Computed values

Calculations on crystalline Mg3Mo on amorphous ZrO2 with r2SCAN meta-GGA (remark: a learned potential made the glass) yield a separated-electrode WF of 3.533 eV and a rigid work of separation of 2.668 J/m^2.